Computed values

Crystal; Symmetry; Case; expt.; Functional; Result
SrRu2Al9; P6/mmm; -; -; r2SCAN; "calculated density 3.90 g cm⁻³; energy above the convex hull of competing phases 50 meV per atom; cohesive energy of the solid 4.34 eV per atom; electronic DOS g(EF) 0.35 per eV per atom"
NaCd2Bi2; No. 164; -; -; r2SCAN; "calculated density 7.14 g cm⁻³; energy above the convex hull of competing phases 44 meV per atom; cohesive energy of the solid 1.72 eV per atom; electronic DOS g(EF) 0.45 per eV per atom"
Cs3LiBS4; No. 2; -; -; r2SCAN; "calculated density 3.11 g cm⁻³; cohesive energy of the solid 3.61 eV per atom"
LuMnFe2; No. 160; -; -; r2SCAN; "calculated density 9.16 g cm⁻³; energy above the convex hull of competing phases 101 meV per atom; cohesive energy of the solid 4.21 eV per atom; electronic DOS g(EF) 0.72 per eV per atom"
RbSiF5; Pna21; -; -; r2SCAN; "calculated density 3.32 g cm⁻³; energy above the convex hull of competing phases 15 meV per atom; cohesive energy of the solid 4.79 eV per atom"
OsAl; No. 221; -; density 13.288 g/cm³ (X-ray); PBE; "calculated density 13.12 g cm⁻³; energy above the convex hull of competing phases 37 meV per atom; cohesive energy of the solid 6.29 eV per atom; electronic DOS g(EF) 0.67 per eV per atom"
brannerite-type manganese(II) metavanadate; No. 12; -; -; r2SCAN+U; "calculated density 4.13 g cm⁻³; energy above the convex hull of competing phases -17 meV per atom"
Li5Pt2H12; No. 166; -; -; PBEsol; "calculated density 4.31 g cm⁻³; electronic DOS g(EF) 0.09 per eV per atom"
NbNiAl; Cmcm; -; -; r2SCAN; "calculated density 7.04 g cm⁻³; energy above the convex hull of competing phases -9 meV per atom; cohesive energy of the solid 5.39 eV per atom; electronic DOS g(EF) 0.66 per eV per atom"
KAgCuSe2; No. 119; -; -; r2SCAN; "calculated density 5.22 g cm⁻³; energy above the convex hull of competing phases 75 meV per atom; cohesive energy of the solid 3.07 eV per atom; electronic DOS g(EF) 0.64 per eV per atom"
Cs2CN2; No. 164; NSP calculation; -; r2SCAN; "calculated density 3.30 g cm⁻³; cohesive energy of the solid 4.16 eV per atom"
Mg2Rh3Pt; P4/mmm; -; -; r2SCAN; "calculated density 10.37 g cm⁻³; energy above the convex hull of competing phases 98 meV per atom; cohesive energy of the solid 4.64 eV per atom; electronic DOS g(EF) 0.63 per eV per atom"
BaLa2S6; Pmn21; -; -; r2SCAN+rVV10; "calculated density 4.46 g cm⁻³; energy above the convex hull of competing phases 35 meV per atom; cohesive energy of the solid 5.22 eV per atom"
CsAgBr2; No. 63; -; -; r2SCAN; "calculated density 4.84 g cm⁻³; energy above the convex hull of competing phases -1 meV per atom; cohesive energy of the solid 2.82 eV per atom"
Na2AgSb; No. 216; -; -; r2SCAN+rVV10; "calculated density 5.27 g cm⁻³; energy above the convex hull of competing phases 52 meV per atom; cohesive energy of the solid 2.43 eV per atom"
RbLiCrO4; No. 173; -; -; r2SCAN+rVV10; "calculated density 3.10 g cm⁻³; energy above the convex hull of competing phases -5 meV per atom; cohesive energy of the solid 4.69 eV per atom"